Simulation summary

Crystal, Symmetry, Functional, Formation energy per atom [eV atom⁻¹]
Y2IrAu2, I4/mmm, r2SCAN+rVV10, -0.84
SmCu4Al8, I4/mmm, BEEF-vdW, -0.31
ZrTa3C4, C2/m, r2SCAN, -0.79
K4Na5Lu9O18, P31m, r2SCAN, -3.02